Simulation summary

r²SCAN+rVV10 run on amorphous SiO2 with 4.1 OH per nm², band of the rock of CH3 bonded to Si (mixed with the antisymmetric Si-C stretch of CH3 bonded to Si; the 2nd highest in wavenumber of 3 such; 2 modes per cell) at the reacting site after the step O-H* + SiMe3(OEt) → O-SiMe3* + EtOH, 1.5 nm² cell (remark: one small patch, and a learned potential made the glass; the product may have lower forms) finished: fraction of the band's vibrational character from the assigned motion = 61 %